DFT results

Hf4TiMo in Amm2, orthorhombic, under 2 GPa pressure
functional: r²SCAN
lattice parameter a: 3.319 Å
cell length b: 4.822 Å
unit cell dimension c: 14.98 Å
calculated density: 11.88 g/cm3
mean nearest-neighbour distance: 2.838 Å
distance from molybdenum to the closest atom in its first coordination shell: 2.708 Å